[r²SCAN] Sn3GeSi6 (space group R3m), +3.38% shear strain between [0001] and [11-20]: lowest ω_opt(Γ) (< 0 if imaginary) = 42.34 1/cm
[PET-OMat-S (machine-learned potential)] Al5NPAs3 (space group #8): E_form = -0.6 eV per atom
[GGA-PBEsol] Zr6AuSn (space group Pm-3): cell volume per atom = 21 Å³ per atom
[r2SCAN+D3(BJ)-ATM] K3AuC4N4 (space group R3c) (remark: without LO-TO splitting): top zone-centre optical mode = 2147 1/cm
[r²SCAN] InAlGa2P4 (space group #38), fixed InAlGa2As4 cell: lowest ω_opt(Γ) (< 0 if imaginary) = 74.86 1/cm
[SevenNet-l3i5 (machine-learned potential)] LuCuSnS3 (space group #11): polycrystalline shear modulus in the Voigt-Reuss-Hill approximation = 17.37 GPa, Young's modulus (Voigt–Reuss–Hill average) = 45.69 GPa, Poisson's ratio (Hill) = 0.315, longitudinal sound speed in the polycrystalline material = 3.297 km s⁻¹, v_t (polycrystal) = 1.712 km s⁻¹, Debye temperature from elastic constants = 206.2 K
[HSE] MgZn4S3Te2 (space group Imm2), +2% uniaxial strain along [100], other dimensions held: calculated band gap E_g = 2.0 eV
[MACE-MPA-0 (machine-learned potential)] NbW3 (space group #123): cell volume per atom = 17 Å³ per atom
[HSE] HgCdSe2 (space group #8): cell volume per atom = 29 Å³ per atom
[SevenNet-l3i5 (machine-learned potential)] GeSn9 (space group R3m), +3% biaxial strain in the (0001) plane (remark: without LO-TO splitting): top zone-centre optical mode = 189 1/cm
[HISS] Sn4GeSi3 (space group #160): polycrystalline shear modulus in the Voigt-Reuss-Hill approximation = 39.48 GPa, Young's modulus (Voigt–Reuss–Hill average) = 97.68 GPa, elastic stiffness constant C11 = 111.2 GPa, elastic stiffness constant C12 = 33.86 GPa, elastic stiffness constant C13 = 30.70 GPa, elastic stiffness constant C33 = 148.0 GPa
[MACE-MPA-0 (machine-learned potential)] KGaGeS4 (space group I-4): elastic stiffness constant C44 = 12.91 GPa, Poisson's ratio (Hill) = 0.252, longitudinal sound speed in the polycrystalline material = 3.858 km s⁻¹, v_t (polycrystal) = 2.221 km s⁻¹, Debye temperature from elastic constants = 245.5 K
[PBEsol+DMFT] CrFe4Pd (space group #216): maximum dynamically screened moment of a d shell in the paramagnetic state = 4.078 Bohr magnetons, maximum instantaneous local moment of a d shell = 4.216 Bohr magnetons
[DFT-LDA] In2Te (space group #12), -4.5% biaxial (001) strain at constant perpendicular cell length: density of states within about 0.2 eV of the Fermi energy = 0.346 states/eV per atom
[HSE] SnSi7 (space group #121), 4 GPa: calculated minimum direct band gap = 1.114 eV
[PET-MAD-S 1.6 (machine-learned potential)] Fr2AgScBr2Cl4 (space group #139): lowest ω_opt(Γ) (< 0 if imaginary) = 31.22 1/cm
[vdW-DF2] MgSb2F8 (space group #12): hole conductivity effective mass (directional harmonic mean) = 1.984 m0
[PET-OMat-S (machine-learned potential)] TaNb5Fe2 (space group #139): E_form = 0.0 eV per atom
[r2SCAN+rVV10] Ti3Se3S2Te (space group #1): cell volume per atom = 22 Å³ per atom
[r2SCAN+SOC] Ni3AgAu2In6 (space group R-3), +1.5% biaxial strain in the (0001) plane: cell volume per atom = 20 Å³ per atom
[DFT-LDA] Sr2SSe (space group #123): cell volume per atom = 27 Å³ per atom
[SCAN] AgCu3Ga2 (space group #156): cell volume per atom = 14 Å³ per atom
[SevenNet-l3i5 (machine-learned potential)] Ba2CuO2F2 (space group #139): cell volume per atom = 17 Å³ per atom
[GGA-PBEsol] CaZnBr2 (space group #166), fixed CaHgBr2 cell: lowest ω_opt(Γ) (< 0 if imaginary) = 17.73 1/cm, mean electronic dielectric constant ε_∞ = 3.837, directionally averaged long-wavelength refractive index = 1.959, extraordinary minus ordinary refractive index = -0.093